DFT results

crystal; symmetry; functional; result
TaNb5Sn2; P4/mmm; r2SCAN; "modulus of elasticity in shear 73 GPa; E 190 GPa"
TaRe₂Al; No. 225; r2SCAN; "modulus of elasticity in shear 109 GPa; E 288 GPa"
Pb₂Se₁₁; No. 1; r2SCAN+rVV10; "modulus of elasticity in shear 9 GPa; E 24 GPa"
Y₂Ag₇O₂Br₇Cl₂; No. 129; r2SCAN; "modulus of elasticity in shear 14 GPa; E 39 GPa"
BaLaThCu₃Sb₄; No. 24; r2SCAN+rVV10; "modulus of elasticity in shear 48 GPa; E 118 GPa"
MoTc2C2; P-6m2; r2SCAN; "modulus of elasticity in shear 231 GPa; E 571 GPa"
Mg₆Be₂₄Se₂₅S₅; No. 6; r2SCAN+rVV10; modulus of elasticity in shear 56 GPa
CoRuSi₂; No. 123; r2SCAN; "modulus of elasticity in shear 99 GPa; E 262 GPa"
chalcopyrite ZnSiSb₂; -; r2SCAN; "modulus of elasticity in shear 35 GPa; E 87 GPa"
Tl₂Se; No. 166; r2SCAN+rVV10; "modulus of elasticity in shear 8 GPa; E 22 GPa"
TiV₄C₅; No. 166; r2SCAN; "modulus of elasticity in shear 226 GPa; E 545 GPa"
Ti₄SnC₃; No. 194; PBEsol; "modulus of elasticity in shear 138 GPa; E 334 GPa"
YPdGa₂; No. 63; r2SCAN; "modulus of elasticity in shear 55 GPa; E 141 GPa"
PrVO₄; No. 88; r2SCAN+U; "modulus of elasticity in shear 55 GPa; E 147 GPa"
MgSb₂Se₄; No. 62; r2SCAN; "modulus of elasticity in shear 15 GPa; E 39 GPa"
VReN₄H₄; No. 51; r2SCAN+rVV10; "modulus of elasticity in shear 68 GPa; E 161 GPa"